## 5-atom Sb nanocluster on W(110) with O occupying threefold hollows in a (2×1) superstructure at 50% of a monolayer, before reaction with the surface
r2SCAN+rVV10 results
remark: this method missed its lab check; the flat form isn't level
energy of the heaped or upright form less the flat-lying form: 1.04 eV

## rock-salt MgO with 6 Be for Mg in 16 formula units, one quasi-random cell, stress-free, space group P1, pseudocubic axes a ≤ b ≤ c
r2SCAN+rVV10 results
remark: this method missed its lab check; the rock-salt cell is probably only metastable; the rock-salt cell is far from its ideal form
soft-mode frequency along a: 175 cm-1
soft-mode frequency along c: 693 cm-1
soft-mode share of the ionic permittivity along a: 0.12
soft-mode share of the ionic permittivity along b: 0.18
soft-mode share of the ionic permittivity along c: 0.13